{"compound": "normal-density amorphous SiO2 generated by bond switching", "system": "reaction Si-O + NH3 → Si-NH2 + H-O of one molecule with one Si-O bond, averaged over 3 representative bonds", "method": "r²SCAN on r²SCAN+rVV10 geometries", "remark": "the same calculation in r2SCAN+rVV10 missed its lab check on reaction energies; the glass is a bond-switching model; at some sites the attacked bond doesn't fully break", "energy of the product minus that of the free molecule plus the empty glass [eV]": 1.44}